Computed values

Within GGA-PBE, TaAsP (No. 10) is found to have an energy of formation of -0.6 eV/atom. Within GGA-PBEsol, a 2D sheet of GaS is found to have an ionization energy of 6.3 eV.